First-principles data

gas-phase formation of SnClF and SiClF3 from SnCl2 and SiF4 via ligand exchange by transition-state theory with Eckart tunneling on PBE0-D3(BJ)//ωB97X-D3(BJ) (remark: not checked against measurements) -> log10 k at 100 °C (high-pressure limit, k in cm³ molecule⁻¹ s⁻¹) -23.1, log10 k at 200 °C (high-pressure limit, k in cm³ molecule⁻¹ s⁻¹) -21.2, log10 k at 300 °C (high-pressure limit, k in cm³ molecule⁻¹ s⁻¹) -20.0, log10 k at 400 °C (high-pressure limit, k in cm³ molecule⁻¹ s⁻¹) -19.1
GeH4 + (CH3)2NNH2 → GeH3NHN(CH3)2 + H2 (gas-phase protonolysis) by transition-state theory with Eckart tunneling on r2SCAN-D4//ωB97X-D3(BJ) (remark: the same calculation in ωB97M-V missed its lab check on rates) -> log10 k at 100 °C (high-pressure limit, k in cm³ molecule⁻¹ s⁻¹) -39.4, log10 k at 200 °C (high-pressure limit, k in cm³ molecule⁻¹ s⁻¹) -34.0, log10 k at 300 °C (high-pressure limit, k in cm³ molecule⁻¹ s⁻¹) -30.4, log10 k at 400 °C (high-pressure limit, k in cm³ molecule⁻¹ s⁻¹) -27.8
the gas-phase ligand exchange RuH(O)F3 + BH3 → RuH2(O)F2 + BH2F by transition-state theory with Eckart tunneling on r2SCAN-D4//ωB97X-D3(BJ) (remark: not checked against measurements; a species has a lower, rearranged form; overstated, as the saddle lies below the reactants) -> log10 k at 100 °C (high-pressure limit, k in cm³ molecule⁻¹ s⁻¹) -11.1, log10 k at 200 °C (high-pressure limit, k in cm³ molecule⁻¹ s⁻¹) -11.4, log10 k at 300 °C (high-pressure limit, k in cm³ molecule⁻¹ s⁻¹) -11.6, log10 k at 400 °C (high-pressure limit, k in cm³ molecule⁻¹ s⁻¹) -11.7
WCl6 + CH3CH2OH → W(CH3CH2O)Cl5 + HCl (gas-phase protonolysis) by transition-state theory with Eckart tunneling on r2SCAN-D4//ωB97X-D3(BJ) (ωB97X-V for some structures) (remark: the same calculation in ωB97M-V missed its lab check on rates; part of the path wasn't followed, so the barrier may be higher) -> log10 k at 100 °C (high-pressure limit, k in cm³ molecule⁻¹ s⁻¹) -22.1, log10 k at 200 °C (high-pressure limit, k in cm³ molecule⁻¹ s⁻¹) -20.4, log10 k at 300 °C (high-pressure limit, k in cm³ molecule⁻¹ s⁻¹) -19.3, log10 k at 400 °C (high-pressure limit, k in cm³ molecule⁻¹ s⁻¹) -18.5
the gas-phase ligand exchange WH(O)F3 + AlH3 → WH2(O)F2 + AlH2F by transition-state theory with Eckart tunneling on ωB97M-V//ωB97X-D3(BJ) (ωB97X-V for some structures) (remark: not checked against measurements; in ωB97M-V at 300 °C it's limited by collisions, so only an upper bound; overstated, as the saddle lies below the reactants; the pair may be trapped as a complex) -> log10 k at 100 °C (high-pressure limit, k in cm³ molecule⁻¹ s⁻¹) -9.4, log10 k at 200 °C (high-pressure limit, k in cm³ molecule⁻¹ s⁻¹) -9.3, log10 k at 300 °C (high-pressure limit, k in cm³ molecule⁻¹ s⁻¹) -9.3, log10 k at 400 °C (high-pressure limit, k in cm³ molecule⁻¹ s⁻¹) -9.2
gas-phase oxidative addition Mo(EtCp)2 + HCl → MoH(EtCp)2Cl by transition-state theory with Eckart tunneling on r2SCAN-D4//ωB97X-D3(BJ) (remark: the same calculation in ωB97M-V missed its lab check on rates; needs a change of spin, so may be far slower; may be far slower at low pressure) -> common logarithm of the limiting high-pressure second-order rate constant in cm³/(molecule·s) at 100 °C via the triplet pathway -10.7, common logarithm of the limiting high-pressure second-order rate constant in cm³/(molecule·s) at 200 °C via the triplet pathway -11.2, common logarithm of the limiting high-pressure second-order rate constant in cm³/(molecule·s) at 300 °C via the triplet pathway -11.6, common logarithm of the limiting high-pressure second-order rate constant in cm³/(molecule·s) at 400 °C via the triplet pathway -11.8
gas-phase protolysis WH(CH3O)Cp2 + CH3OH → W(CH3O)2Cp2 + H2 by transition-state theory with Eckart tunneling on r2SCAN-D4//ωB97X-D3(BJ) (remark: the same calculation in ωB97M-V missed its lab check on rates) -> log10 k at 100 °C (high-pressure limit, k in cm³ molecule⁻¹ s⁻¹) -38.6, log10 k at 200 °C (high-pressure limit, k in cm³ molecule⁻¹ s⁻¹) -33.4, log10 k at 300 °C (high-pressure limit, k in cm³ molecule⁻¹ s⁻¹) -30.0, log10 k at 400 °C (high-pressure limit, k in cm³ molecule⁻¹ s⁻¹) -27.5
the gas-phase reaction WF6 + Si(OH)(OSiH3)3 → W(OH)F5 + SiF(OSiH3)3, second reactant: a molecular model of a lone silanol; surface modeled: silica by transition-state theory with Eckart tunneling on PBE0-D3(BJ)//ωB97X-D3(BJ) (remark: not checked against measurements; a lower saddle may exist) -> log10 k at 100 °C (high-pressure limit, k in cm³ molecule⁻¹ s⁻¹) -26.2, log10 k at 200 °C (high-pressure limit, k in cm³ molecule⁻¹ s⁻¹) -24.2, log10 k at 300 °C (high-pressure limit, k in cm³ molecule⁻¹ s⁻¹) -22.9, log10 k at 400 °C (high-pressure limit, k in cm³ molecule⁻¹ s⁻¹) -22.0
Ta(CH3O)5 + N2H4 → Ta(NH2NH)(CH3O)4 + CH3OH (gas-phase protonolysis) by transition-state theory with Eckart tunneling on r2SCAN-D4//ωB97X-D3(BJ) (remark: the same calculation in ωB97M-V missed its lab check on rates) -> log10 k at 100 °C (high-pressure limit, k in cm³ molecule⁻¹ s⁻¹) -15.8, log10 k at 200 °C (high-pressure limit, k in cm³ molecule⁻¹ s⁻¹) -15.6, log10 k at 300 °C (high-pressure limit, k in cm³ molecule⁻¹ s⁻¹) -15.5, log10 k at 400 °C (high-pressure limit, k in cm³ molecule⁻¹ s⁻¹) -15.3
gas-phase abstraction reaction of AlF3 with GeH3 to give AlF2 and GeH3F by transition-state theory with Eckart tunneling on PW6B95-D3(BJ)//ωB97X-D3(BJ) (remark: in ωB97M-V at 300 °C it's limited by the products' separation, so only an upper bound) -> log10 k at 100 °C (high-pressure limit, k in cm³ molecule⁻¹ s⁻¹) -23.8, log10 k at 200 °C (high-pressure limit, k in cm³ molecule⁻¹ s⁻¹) -20.6, log10 k at 300 °C (high-pressure limit, k in cm³ molecule⁻¹ s⁻¹) -18.6, log10 k at 400 °C (high-pressure limit, k in cm³ molecule⁻¹ s⁻¹) -17.3
gas-phase abstraction reaction of HfF4 with GeH3 to give HfF3 and GeH3F by transition-state theory with Eckart tunneling on ωB97M-V//ωB97X-D3(BJ) (remark: not checked against measurements; strong spin-orbit coupling is left out) -> log10 k at 100 °C (high-pressure limit, k in cm³ molecule⁻¹ s⁻¹) -27.4, log10 k at 200 °C (high-pressure limit, k in cm³ molecule⁻¹ s⁻¹) -23.7, log10 k at 300 °C (high-pressure limit, k in cm³ molecule⁻¹ s⁻¹) -21.6, log10 k at 400 °C (high-pressure limit, k in cm³ molecule⁻¹ s⁻¹) -20.3
the gas-phase protolysis GeH4 + HN(CH3)2 → GeH3N(CH3)2 + H2 by transition-state theory with Eckart tunneling on CCSD(T)//ωB97X-D3(BJ) (remark: the same calculation in ωB97M-V missed its lab check on rates; its basis overbinds saddles with such heavy atoms, so the barrier is probably too low) -> log10 k at 100 °C (high-pressure limit, k in cm³ molecule⁻¹ s⁻¹) -38.4, log10 k at 200 °C (high-pressure limit, k in cm³ molecule⁻¹ s⁻¹) -33.2, log10 k at 300 °C (high-pressure limit, k in cm³ molecule⁻¹ s⁻¹) -29.7, log10 k at 400 °C (high-pressure limit, k in cm³ molecule⁻¹ s⁻¹) -27.1
the gas-phase ligand exchange Cu(acac)2 + SiH2I2 → Cu(acac)I + SiH2IOC(CH3)(CHC(CH3)(O)), acac: acetylacetonate by transition-state theory with Eckart tunneling on PBE0-D3(BJ)//ωB97X-D3(BJ) (remark: not checked against measurements; part of the path wasn't followed, so the barrier may be higher) -> log10 k at 100 °C (high-pressure limit, k in cm³ molecule⁻¹ s⁻¹) -20.5, log10 k at 200 °C (high-pressure limit, k in cm³ molecule⁻¹ s⁻¹) -19.6, log10 k at 300 °C (high-pressure limit, k in cm³ molecule⁻¹ s⁻¹) -18.9, log10 k at 400 °C (high-pressure limit, k in cm³ molecule⁻¹ s⁻¹) -18.5
W(NH2)Cl5 + NH3 → W(NH2)2Cl4 + HCl (gas-phase protonolysis) by transition-state theory with Eckart tunneling on PBE0-D3(BJ)//ωB97X-D3(BJ) (remark: the same calculation in ωB97M-V missed its lab check on rates) -> log10 k at 100 °C (high-pressure limit, k in cm³ molecule⁻¹ s⁻¹) -18.1, log10 k at 200 °C (high-pressure limit, k in cm³ molecule⁻¹ s⁻¹) -17.3, log10 k at 300 °C (high-pressure limit, k in cm³ molecule⁻¹ s⁻¹) -16.8, log10 k at 400 °C (high-pressure limit, k in cm³ molecule⁻¹ s⁻¹) -16.3
gas-phase silyl group transfer between InF3 and Si2Cl6 producing In(SiCl3)F2 and SiCl3F by transition-state theory with Eckart tunneling on r2SCAN-D4//ωB97X-D3(BJ) (remark: not checked against measurements) -> log10 k at 100 °C (high-pressure limit, k in cm³ molecule⁻¹ s⁻¹) -16.4, log10 k at 200 °C (high-pressure limit, k in cm³ molecule⁻¹ s⁻¹) -16.1, log10 k at 300 °C (high-pressure limit, k in cm³ molecule⁻¹ s⁻¹) -15.8, log10 k at 400 °C (high-pressure limit, k in cm³ molecule⁻¹ s⁻¹) -15.6
gas-phase protolysis of cyclopentadienylindium(I) with HBr to InBr + CpH by transition-state theory with Eckart tunneling on PW6B95-D3(BJ)//ωB97X-D3(BJ) (remark: the same calculation in ωB97M-V missed its lab check on rates) -> log10 k at 100 °C (high-pressure limit, k in cm³ molecule⁻¹ s⁻¹) -16.6, log10 k at 200 °C (high-pressure limit, k in cm³ molecule⁻¹ s⁻¹) -15.8, log10 k at 300 °C (high-pressure limit, k in cm³ molecule⁻¹ s⁻¹) -15.3, log10 k at 400 °C (high-pressure limit, k in cm³ molecule⁻¹ s⁻¹) -14.9
the gas-phase protolysis Pt(CH3)(OH)(CO)2 + H2O → Pt(OH)2(CO)2 + CH4 by transition-state theory with Eckart tunneling on CCSD(T)//ωB97X-D3(BJ) (remark: the same calculation in ωB97M-V missed its lab check on rates; its basis overbinds saddles with such heavy atoms, so the barrier is probably too low) -> log10 k at 100 °C (high-pressure limit, k in cm³ molecule⁻¹ s⁻¹) -42.8, log10 k at 200 °C (high-pressure limit, k in cm³ molecule⁻¹ s⁻¹) -36.9, log10 k at 300 °C (high-pressure limit, k in cm³ molecule⁻¹ s⁻¹) -32.8, log10 k at 400 °C (high-pressure limit, k in cm³ molecule⁻¹ s⁻¹) -29.9
SiH2Cl2 + CH3C(O)OH → SiH2ClOC(CH3)(O) + HCl (gas-phase protonolysis) by transition-state theory with Eckart tunneling on PBE0-D3(BJ)//ωB97X-D3(BJ) (remark: the same calculation in ωB97M-V missed its lab check on rates) -> log10 k at 100 °C (high-pressure limit, k in cm³ molecule⁻¹ s⁻¹) -21.5, log10 k at 200 °C (high-pressure limit, k in cm³ molecule⁻¹ s⁻¹) -20.2, log10 k at 300 °C (high-pressure limit, k in cm³ molecule⁻¹ s⁻¹) -19.2, log10 k at 400 °C (high-pressure limit, k in cm³ molecule⁻¹ s⁻¹) -18.6
TiF4 + CH3CH2OH → Ti(CH3CH2O)F3 + HF (gas-phase protonolysis) by transition-state theory with Eckart tunneling on ωB97M-V//ωB97X-D3(BJ) (remark: this method missed its lab check on rates) -> log10 k at 100 °C (high-pressure limit, k in cm³ molecule⁻¹ s⁻¹) -16.7, log10 k at 200 °C (high-pressure limit, k in cm³ molecule⁻¹ s⁻¹) -16.2, log10 k at 300 °C (high-pressure limit, k in cm³ molecule⁻¹ s⁻¹) -15.8, log10 k at 400 °C (high-pressure limit, k in cm³ molecule⁻¹ s⁻¹) -15.6
gas-phase ligand transfer Ir(acac)(CO)2 + AlH(CH3)2 -> IrH(CO)2 + Al(acac)(CH3)2, acac: acetylacetonate by transition-state theory with Eckart tunneling on PW6B95-D3(BJ)//ωB97X-D3(BJ) (remark: not checked against measurements; a lower saddle may exist; overstated, as the saddle lies below the reactants) -> log10 k at 100 °C (high-pressure limit, k in cm³ molecule⁻¹ s⁻¹) -9.6, log10 k at 200 °C (high-pressure limit, k in cm³ molecule⁻¹ s⁻¹) -10.2, log10 k at 300 °C (high-pressure limit, k in cm³ molecule⁻¹ s⁻¹) -11.0, log10 k at 400 °C (high-pressure limit, k in cm³ molecule⁻¹ s⁻¹) -11.6
protonolysis channel of the gas-phase Ga(CH3)3 + (CH3)3CNH2 reaction leading to Ga((CH3)3CNH)(CH3)2 + CH4 by transition-state theory with Eckart tunneling on r2SCAN-D4//ωB97X-D3(BJ) (remark: the same calculation in ωB97M-V missed its lab check on rates) -> log10 k at 100 °C (high-pressure limit, k in cm³ molecule⁻¹ s⁻¹) -20.9, log10 k at 200 °C (high-pressure limit, k in cm³ molecule⁻¹ s⁻¹) -19.8, log10 k at 300 °C (high-pressure limit, k in cm³ molecule⁻¹ s⁻¹) -19.0, log10 k at 400 °C (high-pressure limit, k in cm³ molecule⁻¹ s⁻¹) -18.3
Hf(OH)Cl3 + H2O → Hf(OH)2Cl2 + HCl (gas-phase protonolysis) by transition-state theory with Eckart tunneling on PBE0-D3(BJ)//ωB97X-D3(BJ) (remark: the same calculation in ωB97M-V missed its lab check on rates) -> log10 k at 100 °C (high-pressure limit, k in cm³ molecule⁻¹ s⁻¹) -15.6, log10 k at 200 °C (high-pressure limit, k in cm³ molecule⁻¹ s⁻¹) -15.0, log10 k at 300 °C (high-pressure limit, k in cm³ molecule⁻¹ s⁻¹) -14.6, log10 k at 400 °C (high-pressure limit, k in cm³ molecule⁻¹ s⁻¹) -14.2
gas-phase formation of ZrH2Cl2 and SiH3Cl from ZrHCl3 and SiH4 via ligand exchange by transition-state theory with Eckart tunneling on CCSD(T)//ωB97X-D3(BJ) (remark: not checked against measurements; its basis overbinds saddles with such heavy atoms, so the barrier is probably too low) -> log10 k at 100 °C (high-pressure limit, k in cm³ molecule⁻¹ s⁻¹) -28.1, log10 k at 200 °C (high-pressure limit, k in cm³ molecule⁻¹ s⁻¹) -25.0, log10 k at 300 °C (high-pressure limit, k in cm³ molecule⁻¹ s⁻¹) -23.0, log10 k at 400 °C (high-pressure limit, k in cm³ molecule⁻¹ s⁻¹) -21.5
the gas-phase ligand exchange Rh(Me-amd)(CO)2 + Si2H6 → RhH(CO)2 + CH3NC(CH3)N(CH3)SiH2SiH3, Me-amd: N,N'-dimethylacetamidinate by transition-state theory with Eckart tunneling on PBE0-D3(BJ)//ωB97X-D3(BJ) (remark: not checked against measurements) -> log10 k at 100 °C (high-pressure limit, k in cm³ molecule⁻¹ s⁻¹) -20.6, log10 k at 200 °C (high-pressure limit, k in cm³ molecule⁻¹ s⁻¹) -19.5, log10 k at 300 °C (high-pressure limit, k in cm³ molecule⁻¹ s⁻¹) -18.7, log10 k at 400 °C (high-pressure limit, k in cm³ molecule⁻¹ s⁻¹) -18.1
gas-phase reaction MoO2I2 + CH3CH(CH3)OH → MoO2(CH3CH(CH3)O)I + HI by transition-state theory with Eckart tunneling on ωB97M-V//ωB97X-D3(BJ) (remark: this method missed its lab check on rates) -> log10 k at 100 °C (high-pressure limit, k in cm³ molecule⁻¹ s⁻¹) -19.9, log10 k at 200 °C (high-pressure limit, k in cm³ molecule⁻¹ s⁻¹) -19.0, log10 k at 300 °C (high-pressure limit, k in cm³ molecule⁻¹ s⁻¹) -18.4, log10 k at 400 °C (high-pressure limit, k in cm³ molecule⁻¹ s⁻¹) -18.0
the gas-phase oxidative addition CuI + CH3CH2I → Cu(C2H5)I2 by transition-state theory with Eckart tunneling on ωB97M-V//ωB97X-D3(BJ) (remark: this method missed its lab check on rates; needs a change of spin, so may be far slower; may be far slower at low pressure; a path in another spin may be far faster; backside and radical paths weren't searched) -> common logarithm of the limiting high-pressure second-order rate constant in cm³/(molecule·s) at 100 °C via the triplet pathway -42.4, common logarithm of the limiting high-pressure second-order rate constant in cm³/(molecule·s) at 200 °C via the triplet pathway -36.2, common logarithm of the limiting high-pressure second-order rate constant in cm³/(molecule·s) at 300 °C via the triplet pathway -32.1, common logarithm of the limiting high-pressure second-order rate constant in cm³/(molecule·s) at 400 °C via the triplet pathway -29.2
RuO(OH)F3 + H2O → RuO(OH)2F2 + HF (gas-phase protonolysis) by transition-state theory with Eckart tunneling on PBE0-D3(BJ)//ωB97X-D3(BJ) (remark: the same calculation in ωB97M-V missed its lab check on rates) -> log10 k at 100 °C (high-pressure limit, k in cm³ molecule⁻¹ s⁻¹) -15.8, log10 k at 200 °C (high-pressure limit, k in cm³ molecule⁻¹ s⁻¹) -15.5, log10 k at 300 °C (high-pressure limit, k in cm³ molecule⁻¹ s⁻¹) -15.2, log10 k at 400 °C (high-pressure limit, k in cm³ molecule⁻¹ s⁻¹) -15.0
gas-phase silyl group transfer between MoCl4 and Si2Cl6 producing Mo(SiCl3)Cl3 and SiCl4 by transition-state theory with Eckart tunneling on ωB97M-V//ωB97X-D3(BJ) (remark: not checked against measurements) -> log10 k at 100 °C (high-pressure limit, k in cm³ molecule⁻¹ s⁻¹) -41.1, log10 k at 200 °C (high-pressure limit, k in cm³ molecule⁻¹ s⁻¹) -35.7, log10 k at 300 °C (high-pressure limit, k in cm³ molecule⁻¹ s⁻¹) -32.1, log10 k at 400 °C (high-pressure limit, k in cm³ molecule⁻¹ s⁻¹) -29.5
GeCl4 + (CH3)3CNH2 → GeCl3NHC(CH3)3 + HCl (gas-phase protonolysis) by transition-state theory with Eckart tunneling on PW6B95-D3(BJ)//ωB97X-D3(BJ) (remark: the same calculation in ωB97M-V missed its lab check on rates) -> log10 k at 100 °C (high-pressure limit, k in cm³ molecule⁻¹ s⁻¹) -21.8, log10 k at 200 °C (high-pressure limit, k in cm³ molecule⁻¹ s⁻¹) -20.4, log10 k at 300 °C (high-pressure limit, k in cm³ molecule⁻¹ s⁻¹) -19.5, log10 k at 400 °C (high-pressure limit, k in cm³ molecule⁻¹ s⁻¹) -18.9
protonolysis channel of the gas-phase Co(CH2CHCH2)(CO)3 + (CH3)3CNH2 reaction leading to Co((CH3)3CNH)(CO)3 + CH3CHCH2 by transition-state theory with Eckart tunneling on PBE0-D3(BJ)//ωB97X-D3(BJ) (remark: the same calculation in ωB97M-V missed its lab check on rates; needs a change of spin, so may be far slower) -> common logarithm of the limiting high-pressure second-order rate constant in cm³/(molecule·s) at 100 °C via the triplet pathway -30.6, common logarithm of the limiting high-pressure second-order rate constant in cm³/(molecule·s) at 200 °C via the triplet pathway -27.3, common logarithm of the limiting high-pressure second-order rate constant in cm³/(molecule·s) at 300 °C via the triplet pathway -24.9, common logarithm of the limiting high-pressure second-order rate constant in cm³/(molecule·s) at 400 °C via the triplet pathway -23.3
protonolysis channel of the gas-phase AlH(CH3)2 + CH3CH(CH3)OH reaction leading to Al(CH3CH(CH3)O)(CH3)2 + H2 by transition-state theory with Eckart tunneling on PBE0-D3(BJ)//ωB97X-D3(BJ) (remark: the same calculation in ωB97M-V missed its lab check on rates; overstated, as the saddle lies below the reactants) -> log10 k at 100 °C (high-pressure limit, k in cm³ molecule⁻¹ s⁻¹) -9.8, log10 k at 200 °C (high-pressure limit, k in cm³ molecule⁻¹ s⁻¹) -10.9, log10 k at 300 °C (high-pressure limit, k in cm³ molecule⁻¹ s⁻¹) -11.6, log10 k at 400 °C (high-pressure limit, k in cm³ molecule⁻¹ s⁻¹) -12.1
gas-phase formation of TaH3Cl2 and SiH3CH3 from TaH2(CH3)Cl2 and SiH4 via ligand exchange by transition-state theory with Eckart tunneling on r2SCAN-D4//ωB97X-D3(BJ) (remark: not checked against measurements) -> log10 k at 100 °C (high-pressure limit, k in cm³ molecule⁻¹ s⁻¹) -26.8, log10 k at 200 °C (high-pressure limit, k in cm³ molecule⁻¹ s⁻¹) -24.1, log10 k at 300 °C (high-pressure limit, k in cm³ molecule⁻¹ s⁻¹) -22.3, log10 k at 400 °C (high-pressure limit, k in cm³ molecule⁻¹ s⁻¹) -21.0